a shorted capacitor of tetragonal (P42/nmc) Hf0.5Zr0.5O2 (100) between O-ended IrO2(100) electrodes, 8 cation planes thick, ordered alloy, clamped to the polar phase's lattice, pseudocubic indices, fourfold axis in the plane along the polar phase's long axis, rutile IrO2 strained to fit the film, abrupt single-domain model, at the wider of its two interfaces by r2SCAN+rVV10 (remark: not checked against measurements; an electrode reconstructed; the film reconstructed here) → areal number density of film O to electrode Ir contacts 7.6 per nm², shortest O(film)–Ir(electrode) distance 1.95 Å, average contact length d_avg from oxygen in the film to iridium in the electrode 1.99 Å, areal number density of film Zr to electrode O contacts 3.8 per nm², shortest Zr(film)–O(electrode) distance 2.05 Å, average contact length d_avg from zirconium in the film to oxygen in the electrode 2.16 Å